Simulation summary

Within r2SCAN ΔSCF on r2SCAN+rVV10 geometries, a surface Hf atom (bonded to 4 O, and to N of the adsorbate; 0.8 Å below the adsorbate-free surface's top heavy atom) beside reacted SiMe3(NHSiMe3) (split into C3H10NSi (on Hf) and C3H9Si (on O)) on bare monoclinic HfO2(001) (coverage 0.95 per nm²) (remark: its lab check passed, but had no case like this; the surface is metastable, as it has a lower form; its calibration, in a metal, may not carry over; other products may be lower; less sure for a transition metal in a compound) is found to have an E_B(Hf 4f7/2) (adsorbate-free surface E_vac = 0, calibrated to one experimental line) of 22.07 eV.